Calculated properties

[r2SCAN+rVV10 with HSE06 band edges] RuAl (110)–scheelite-type LiYF4 (112) interface: n-type barrier height = 3.83 eV
[r2SCAN+rVV10 with HSE06 band edges] Pnma PtGe(101) on Pm-3m Ca3PN(110) (remark: this method failed a lab check: a barrier's change between two metals on one substrate): n-type barrier height = 1.43 eV, p-type barrier height = 0.18 eV
[r2SCAN+rVV10 with HSE06 band edges] trigonal La2O2Se (0001) with a pyrite-type PdAs2 (111) overlayer (remark: this method failed a lab check: a barrier's change between two metals on one substrate): n-type barrier height = 1.75 eV, p-type barrier height = 1.51 eV
[r2SCAN with HSE06 band edges] TiC on diamond(001) (remark: this method failed its lab check): n-type barrier height = 3.85 eV, p-type barrier height = 1.45 eV